{"formula": "the gas-phase dissociation VCp2 → VCp + Cp", "xc": "r2SCAN-D4//ωB97X-D3(BJ)", "remark": "not checked against measurements", "D_0 [eV]": 4.98}
{"formula": "gaseous CFI3", "case": "name: fluorotriiodomethane", "xc": "binary-encounter-Bethe (BEB) theory on Hartree-Fock orbitals with an ωB97M-V threshold", "remark": "not checked against measurements", "total ionisation cross section σ_ion for 10 eV electrons [Å²]": 0.156, "total ionisation cross section σ_ion for 12 eV electrons [Å²]": 1.63, "total ionisation cross section σ_ion for 15 eV electrons [Å²]": 4.69, "total ionisation cross section σ_ion for 20 eV electrons [Å²]": 8.81, "total ionisation cross section σ_ion for 30 eV electrons [Å²]": 13.7, "total ionisation cross section σ_ion for 50 eV electrons [Å²]": 16.9}
{"formula": "amorphous Ga2O3 (a-Ga2O3)", "case": "O atom (bonded to 3 Ga; 3.85 Å from the defect) at an O vacancy (charge 0; the missing O was bonded to 4 Ga; nearest metals Ga at 1.4 Å, Ga at 2.0 Å, Ga at 2.1 Å, Ga at 2.2 Å and Ga at 3.4 Å)", "xc": "r²SCAN", "remark": "such values missed their lab check; a learned potential made the glass", "nuclear quadrupole coupling constant C_Q of ¹⁷O [MHz]": 5.70, "electric field gradient asymmetry parameter": 0.34}
{"formula": "alpha-Si3N4", "case": "K atom occupying a Si lattice site, 6c site, 4-fold coordinated by nitrogen, average site–N distance 1.74 Å", "xc": "DD-RSH-CAM", "remark": "this charge state isn't settled", "nearest-neighbor K-N distance (charge state +1) [Å]": 2.52, "displacement of K from the lattice site in charge state +1 [Å]": 2.92, "nearest-neighbor K-N distance (charge state 0) [Å]": 2.50, "displacement of K from the lattice site in charge state 0 [Å]": 2.37, "nearest-neighbor K-N distance (charge state -1) [Å]": 2.51, "displacement of K from the lattice site in charge state -1 [Å]": 2.28}